DFT results

Compound	Symmetry	Case	Method	Result
PbZnSTe	P4/mmm	-	r²SCAN	density of states within about 0.2 eV of the Fermi level 0.283 states/eV per atom; mean Fermi velocity 5.673 10⁵ m/s
SrSc2PbO6	No. 123	at 2 GPa	LDA (VWN)	density of states within about 0.2 eV of the Fermi level 0.970 states/eV per atom